First-principles data

r²SCAN+D3(BJ) gives CsRb3S2 [P-4m2] (remark: doubtful: it includes the strain energy of another functional's geometry) a formation energy per atom of -1.28 eV/atom.

HSE06+D3(BJ) gives Zr₂Sn₃S₇Se₃ [P3m1] a formation energy per atom of -1.03 eV/atom.

rVV10 gives TaNbCTe2 [C2/m] a formation energy per atom of -0.44 eV/atom.

PET-OMat-S (machine-learned potential) gives CaHfIr₂Al [I4̄m2] a formation energy per atom of -0.78 eV/atom.

DFT (LDA) predicts that VMoSe₄ [P6̄m2] (remark: doubtful) has a formation energy per atom of -0.73 eV/atom.

DFT (r2SCAN) gives HfV₂S₂Se₄ [P3m1] (remark: doubtful: it includes the strain energy of another functional's geometry) a formation energy per atom of -1.11 eV/atom.

DFT-PBEsol predicts that Ca₂O₂BrCl₂ [C2/m] has a formation energy per atom of -1.90 eV/atom.

r²SCAN+D3(BJ) predicts that Mg₂BiSbO₆ [R3̄] has a formation energy per atom of -2.09 eV/atom.

BLYP gives ordered Sn₀.₅Ge₀.₅ [P4/nmm] a formation energy per atom of 0.38 eV/atom.

optB88-vdW predicts that Cu₃ZnGa₂ [P4/mmm] (remark: doubtful: it includes the strain energy of another functional's geometry) has a formation energy per atom of 0.00 eV/atom.

rVV10 predicts that Hf2SnNbSe8 [P3m1] has a formation energy per atom of -0.88 eV/atom.

DFT (LDA) gives Al2TeS [R3m] (remark: doubtful: it includes the strain energy of another functional's geometry) a formation energy per atom of -0.40 eV/atom.